Calculated properties

- Si0.5Ge0.5(100)(2×1) with two F per dimer (one on each atom), etch step (*Si)2SiF2 + HF(g) → (*Si)SiF3 + *SiH (HF breaking the Si-Si back bond; once the site has reacted with 1 F2), silicon atom with starting bonds of 1.59 and 1.59 Å to fluorine and 2.33 and 2.34 Å to silicon, losing the 2.34 Å bond, 1.22 nm² simulation cell: r²SCAN+rVV10 (remark: this method missed its lab check on barriers; one random arrangement of the alloy) forward barrier from the adsorbed state 1.50 eV, barrier height relative to the separated reactants 0.96 eV, Ea,rev 2.27 eV